At the SevenNet-0 (machine-learned potential) level, Zr2NbO6 [P-3m1] shows a bulk modulus of 213 GPa.
According to EAM (force field), NiCu7 [Cmmm] has a bulk modulus of 136 GPa.
According to MACE-MPA-0 (machine-learned potential), the titanium platinum nickel silicide Ti4PtNi3Si4 [Pm] has a bulk modulus of 168 GPa.
According to PET-MAD-S 1.6 (machine-learned potential), BaPd2PSb [P4mm] has a bulk modulus of 55 GPa.